Computed values

transition-state theory on rev-vdW-DF2//r2SCAN+rVV10 run on clean (0001) facet of Ru, reaction [C2F3O2]* + HfCl4 → Cl* + [C2F3O2]HfCl3* at a full inhibitor layer of CF3COOH (bound by CF3COOH → C2O2F3* + ½ H2; 6.3 per nm²), A = 1.57 nm², P = 10 Pa (remark: not checked against measurements; a higher saddle may lie on the way; from a constrained structure, not a true saddle; with estimated vibrations) finished: log10 of the net rate per site in s⁻¹, ignoring competing reactions (150 °C) = -25.9, log10 of the net rate per site in s⁻¹, ignoring competing reactions (250 °C) = -21.1, log10 of the net rate per site in s⁻¹, ignoring competing reactions (350 °C) = -17.8